Simulation summary

LaAlSi [I41md] was studied in optB88-vdW (remark: doubtful: it includes the strain energy of another functional's geometry), where its energy of formation equals -0.69 eV/atom.
Within PBEsol, Al2Hg2MgBa [P-3m1] is found to have an energy of formation of -0.32 eV/atom.
Within MACE-MPA-0 (machine-learned potential), SnCd2SiSb4 [I-42m] is found to have an energy of formation of 0.01 eV/atom.
CuRh5 [P4/mmm] was studied in r2SCAN, where its energy of formation equals 0.04 eV/atom.
BiTaTi2 [P4/mmm] was studied in TPSS, where its energy of formation equals -0.12 eV/atom.
MoHf3N [Pm-3m] was studied in WC (remark: doubtful: it includes the strain energy of another functional's geometry), where its energy of formation equals -0.71 eV/atom.
In5SnSb3Te [P1] was studied in optB86b-vdW (remark: doubtful: it includes the strain energy of another functional's geometry), where its energy of formation equals -0.07 eV/atom.
Cs2Na2TiTe4 [C222] was studied in r²SCAN+D3(BJ)-ATM, where its energy of formation equals -1.13 eV/atom.
Al4P2AsSb [Pmm2] was studied in PET-MAD-S 1.6+D3(BJ) (machine-learned potential), where its energy of formation equals -0.51 eV/atom.
Within PBEsol, Nb3B2 [P4/mbm] is found to have an energy of formation of -0.70 eV/atom.
ZnNi4Sc [F-43m] was studied in PBEsol, where its energy of formation equals -0.42 eV/atom.
Within PET-OMAD-S (machine-learned potential), Pb4SSe2Te [C2/m] is found to have an energy of formation of -0.48 eV/atom.